At the SevenNet-l3i5 (machine-learned potential) level, Pt5Ag [P-62m] shows a formation energy from the elements of 0.03 eV/atom.

At the MACE-MPA-0 (machine-learned potential) level, PdVTa4 [Amm2] (+1% strain applied along the [100] axis) shows a total energy per atom referenced to zero strain of 0.600 meV per atom and a σ (uniaxial, tension positive) of 1.142 GPa.

At the MS1 level, lutetium(III) sulfide [R-3m] ((0001) biaxial strain, ε = +1%) shows a conduction-band effective mass of 0.62 m₀.

According to DFT (PBEsol), PrVOSe2 [C2/m] has a smallest first-neighbour distance of vanadium of 1.963 Å and a longest V bond length in the first coordination shell of 2.533 Å.

At the DFT (PBEsol) level, Cu3LaP2 [P-3m1] shows an electronic density of states near the Fermi level (within about 0.2 eV) of 0.107 states/eV per atom.

According to evGW0@r2SCAN, Ge2S3Se [Cm] has a calculated smallest direct gap of 3.841 eV.

At the HSE12s level, Os2BC3 [Fmm2] shows a calculated band gap E_g of 0.00 eV.

According to DFT (LDA), AlNi2Ca [P4/mmm] has an electronic density of states near the Fermi level (within about 0.2 eV) of 0.544 states/eV per atom.

According to OFR2, Pb3PdSr [I4mm] has a V/N of 28.5 A^3/atom.

At the GLLB-SC level, CaMg5Se6 [C2/m] (+0.8% biaxial strain in the (100) plane) shows a conduction-band effective mass of 0.39 m₀.

At the PET-MAD-S 1.6 (machine-learned potential) level, Sn4Si9C [Cm] (-0.8% uniaxial strain along [001]) shows a V/N of 21.6 A^3/atom.

At the PET-MAD-S 1.6 (machine-learned potential) level, Pd7Al [Fm-3m] (remark: without LO-TO splitting) shows an ω_max(Γ) of 244 cm⁻¹.